We ran r²SCAN on F1 Si1 Sr1 [R-3m, rhombohedral] and found that its calculated band gap E_g is 0.52 eV.